Q: What does GGA-PBE give for the (100) surface of KMgBi [P4/nmm] (9.7 Å film)?
A: The electron affinity χ is 2.89 eV.

Task: estimate the SCAN result for a neutral Pt vacancy in TiPtSe4 [P-3m1] (24-atom cell).
Answer: DOS within ~0.4 eV of E$_{F}$ 0.388 states/eV per atom

Q: What does PET-MAD-S 1.6 (machine-learned potential) give for Ru$_{2}$Ti(001) surface [I4$_{1}$/amd] (5.9 Å thick)?
A: The surface formation energy is 2.52 J/m2.

Task: estimate the PBE0@PBE result for the (010) surface of SrMgF4 [Cmc21] (7.4 Å film).
Answer: electron affinity χ 1.08 eV

Task: estimate the PW91 result for GeHfSiO6 [P1].
Answer: electron effective mass m* 0.61 m_0

Q: What does LAK give for NbSi$_{4}$TiZr$_{2}$ [Pm] (remark: doubtful: it includes the strain energy of another functional's geometry)?
A: The E$_{f}$ is -0.76 eV per atom.

Q: What does GGA-PBEsol give for CdPbSSe(11-20) surface [R3m] (6.3 Å thick)?
A: The surface formation energy is 0.33 J/m2.

Q: What does DFT-LDA give for neutral Bi on the Te site (site 2 of 9) in BiSbTe$_{3}$ [Cm] (40-atom simulation cell, with respect to the elemental phases) (remark: doubtful: it includes the strain energy of another functional's geometry)?
A: The E$_{f}$ is 0.94 eV.

Task: estimate the WC result for Ba$_{2}$MoO$_{8}$W [I-4] (remark: doubtful: it includes the strain energy of another functional's geometry).
Answer: E$_{f}$ -2.62 eV per atom

Q: What does PET-OMAD-S+D3(BJ) (machine-learned potential) give for GaIn$_{2}$N$_{8}$Sc$_{4}$Y [Immm]?
A: The G$_{Hill}$ is 124.3 GPa, the modulus of elasticity (Hill average) is 307.9 GPa, the Γ-point frequency of the computational cell's topmost phonon branch is 678.1 1/cm and the Sc$_{2}$InYN$_{4}$–Sc$_{2}$InGaN$_{4}$ mixing energy (Cmmm endmembers as reference) is 16.76 meV atom⁻¹.

Task: estimate the GGA-PBE result for CsCl-type AlCo.
Answer: a-axis length 2.851 Å, density 6.157 g/cm3, mean nearest-neighbor separation 2.469 Å and mean interatomic distance between aluminum and its 8 nearest neighbouring atoms 2.469 Å
When it is measured, a = 2.87 Å (β, cP2) and the density is 6.07 g/cm³ (pycnometric).

Q: What does HSE06@PBE give for the (110) surface of Li2GeO3 [Cmc21] (4.8 Å film)?
A: The VBM depth below vacuum is 7.28 eV.

Task: estimate the DFT-LDA result for GeSi$_{2}$Sn(11-20) surface [P3m1] (6.1 Å thick hydrogen-passivated film).
Answer: VBM depth below vacuum 5.18 eV

Q: What does HSE06@PBE give for the (010) surface of Ga4AlAs5 [Cm] (8.2 Å film)?
A: The calculated E$_{g}$ is 1.68 eV.
As measured, Al0.2Ga0.8As (alloy, F-43m) has a band gap of 1.76 eV (film, low temperature, -400 mV bias, photocurrent onset).

Task: estimate the DFT-LDA result for In substituting for Ga (next to 4 Ga and 8 Ta) in Ta2Ga3 [P4/m] (1 in 18) (remark: doubtful: it includes the strain energy of another functional's geometry).
Answer: energy of substitution 0.78 eV

Task: estimate the r²SCAN result for Ge incorporated on the Al sublattice in AlMg [R-3m] (substituted fraction x = 1/16).
Answer: DOS within ~0.4 eV of E$_{F}$ 0.410 states/eV per atom